DFT results

Q: What does r²SCAN+rVV10 on rev-vdW-DF2 geometries give for an ordered monolayer of the carboxylic acid C12H24O2 (R-COOH → RCOO* + H*, R = undecyl, H* on a surface anion) on bare anatase TiO$_{2}$(101) slab (molecules packed at 2.58 per nm², 1 to a cell) (remark: this kind of calculation missed its lab check; such changes were mostly too negative)?
A: The change in work function on coating (the step in the vacuum level, with no band bending) is -1.43 eV.

Task: estimate the r²SCAN+rVV10 on rev-vdW-DF2 geometries result for an ordered monolayer of the thiol C4H10S (R-SH → RS* + ½ H2, R = butyl) on clean Co(0001) single-crystal surface (molecules packed at 5.44 per nm², 2 to a cell) (remark: this kind of calculation missed its lab check; such changes were mostly too negative).
Answer: change in work function on coating -1.69 eV

Task: estimate the rev-vdW-DF2 result for an ordered monolayer of the amine C10H6F17N (R-NH2 → RNH2*, R = 1H,1H,2H,2H-perfluorodecyl) on clean Cu(111) single-crystal surface (molecules packed at 3.04 per nm², 1 to a cell) (remark: this kind of calculation missed its lab check; such changes were mostly too negative).
Answer: change in work function on coating -1.20 eV

Q: What does optB88-vdW on rev-vdW-DF2 geometries give for an ordered monolayer of the carboxylic acid C13H26O2 (R-COOH → RCOO* + ½ H2, R = dodecyl) on bare Mo(110) (3.58 molecules per nm², 1 per cell) (remark: this kind of calculation missed its lab check; such changes were mostly too negative; noisy by about 0.05 eV; a carboxylate has bent over, and binds through its carbon too)?
A: The change in work function on coating is -0.87 eV.

Task: estimate the r²SCAN+rVV10 on rev-vdW-DF2 geometries result for an ordered monolayer of the sulfonic acid C12H26O3S (R-SO3H → RSO3* + H*, R = dodecyl, H* on a surface anion) on bare m-HfO$_{2}$(001) surface (molecules packed at 3.79 per nm², 1 to a cell) (remark: this kind of calculation missed its lab check; such changes were mostly too negative).
Answer: change in work function on coating (the step in the vacuum level, with no band bending) -1.28 eV

Q: What does r²SCAN+rVV10 on rev-vdW-DF2 geometries give for an ordered monolayer of the phosphonic acid C10H6F17O3P (R-PO(OH)2 → RPO3* + H2, R = 1H,1H,2H,2H-perfluorodecyl) on bare W(110) (3.54 molecules per nm², 1 per cell) (remark: this kind of calculation missed its lab check; such changes were mostly too negative)?
A: The change in work function on coating is 0.21 eV.

Task: estimate the optB88-vdW on rev-vdW-DF2 geometries result for an ordered monolayer of the silanetriol C11H26O3Si (O-H* + R-Si(OH)3 → O-Si(OH)2R* + H2O, R = undecyl) on α-quartz SiO2(0001) with 9.7 geminal silanols per nm² (4.87 molecules per nm², 1 per cell) (remark: this kind of calculation missed its lab check; such changes were mostly too negative; the silanes aren't cross-linked; includes a rearrangement of the surface).
Answer: change in work function on coating (the step in the vacuum level, with no band bending) -1.33 eV

Q: What does r²SCAN+rVV10 on rev-vdW-DF2 geometries give for an ordered monolayer of the thiol C2H6S (R-SH → RS* + ½ H2, R = ethyl) on clean Ni(111) single-crystal surface (molecules packed at 5.5 per nm², 2 to a cell) (remark: this kind of calculation missed its lab check; such changes were mostly too negative)?
A: The change in work function on coating is -1.55 eV.

Task: estimate the r²SCAN+rVV10 on rev-vdW-DF2 geometries result for an ordered monolayer of the alcohol C8H18O (R-OH → RO* + H*, R = octyl, H* on a surface anion) on bare α-Al$_{2}$O$_{3}$(0001) slab (molecules packed at 3.41 per nm², 2 to a cell) (remark: this kind of calculation missed its lab check; such changes were mostly too negative; protons moved, so the layer isn't quite the equation's product; a surface atom has sunk, which raises the work function, and another form may be as low).
Answer: change in work function on coating (the step in the vacuum level, with no band bending) -0.35 eV

Task: estimate the optB88-vdW on rev-vdW-DF2 geometries result for an ordered monolayer of the alcohol C10H5F17O (R-OH → RO* + H*, R = 1H,1H,2H,2H-perfluorodecyl, H* on a surface anion) on bare Cu2O(111) (3.23 molecules per nm², 1 per cell) (remark: this kind of calculation missed its lab check; such changes were mostly too negative; a non-stoichiometric surface may be more stable; protons moved, so the layer isn't quite the equation's product; includes a rearrangement of the surface).
Answer: change in work function on coating (the step in the vacuum level, with no band bending) -0.52 eV

Task: estimate the optB88-vdW on rev-vdW-DF2 geometries result for an ordered monolayer of the thiol C2H6S (R-SH → RS* + ½ H2, R = ethyl) on clean Ag(111) single-crystal surface (molecules packed at 3.97 per nm², 2 to a cell) (remark: this kind of calculation missed its lab check; without the metal adatoms that real thiolates bind; such changes were mostly too negative; noisy by about 0.05 eV).
Answer: change in work function on coating -0.56 eV

Q: What does BEEF-vdW on rev-vdW-DF2 geometries give for an ordered monolayer of the phosphonic acid C11H25O3P (R-PO(OH)2 → RPO3H* + ½ H2, R = undecyl) on clean Ru(0001) single-crystal surface (molecules packed at 3.17 per nm², 1 to a cell) (remark: this kind of calculation missed its lab check; such changes were mostly too negative)?
A: The change in work function on coating is -2.07 eV.

Q: What does r²SCAN+rVV10 on rev-vdW-DF2 geometries give for an ordered monolayer of the thiol C6H6S (R-SH → RS* + ½ H2, R = phenyl) on clean Pt(111) single-crystal surface (molecules packed at 4.28 per nm², 2 to a cell) (remark: this kind of calculation missed its lab check; such changes were mostly too negative)?
A: The change in work function on coating is -2.23 eV.

Task: estimate the r²SCAN+rVV10 on rev-vdW-DF2 geometries result for an ordered monolayer of the phosphonic acid C18H39O3P (R-PO(OH)2 → RPO3H* + ½ H2, R = octadecyl) on clean Ta(110) single-crystal surface (molecules packed at 5.21 per nm², 2 to a cell) (remark: this kind of calculation missed its lab check; such changes were mostly too negative).
Answer: change in work function on coating -3.09 eV

Q: What does r²SCAN+rVV10 on rev-vdW-DF2 geometries give for an ordered monolayer of the alcohol C18H38O (R-OH → RO* + H*, R = octadecyl, H* on a surface anion) on bare m-WO$_{3}$(001) surface (molecules packed at 1.84 per nm², 1 to a cell) (remark: this kind of calculation missed its lab check; such changes were mostly too negative; protons moved, so the layer isn't quite the equation's product)?
A: The change in work function on coating (the step in the vacuum level, with no band bending) is -1.19 eV.